{"compound": "reaction Ru(C6H6)(chd)* → Ru(cyclo[CCHCHCHCHCH])(chd)* + H* on Ru(0001) precovered with 10.1 H per nm²", "system": "1.59 nm² cell, chd: 1,3-cyclohexadiene", "method": "RPBE//rev-vdW-DF2", "remark": "the search may have missed a lower arrangement of the layer; any barrier to entering the layer is left out", "transition-state energy referenced to the vapour-phase reactant [eV]": 1.02}
{"compound": "dissociation of adsorbed Si2H6 into 2 adsorbed SiH3 on Mo(110) at an O precoverage of 10.7 nm⁻²", "system": "1.12 nm² surface supercell", "method": "r2SCAN+rVV10//rev-vdW-DF2", "remark": "the same calculation in rev-vdW-DF2 missed its lab check on clean surfaces' barriers; the layer has a lower arrangement that the search missed; the layer rearranges into a higher form than its reference, and a lower one may exist", "transition-state energy referenced to the vapour-phase reactant [eV]": -0.68}
{"compound": "reaction Rh(EtCp)(cod)* → Rh(cod)* + (EtCp)* on Rh(211)", "system": "cod: 1,5-cyclooctadiene", "method": "RPBE//rev-vdW-DF2", "remark": "the barrier may be far too high, as the path may not begin at the reactant's lowest pose", "transition-state energy referenced to the vapour-phase reactant [eV]": 0.70}